DFT results

[B3LYP-D4/C-PCM with no outer waters] [Ca(NH3)(H2O)7]²⁺ complex in water, square antiprismatic, singlet: bond length from Ca to ammonia = 2.544 Å, shortest bond length from Ca to water = 2.460 Å, longest bond length from Ca to water = 2.509 Å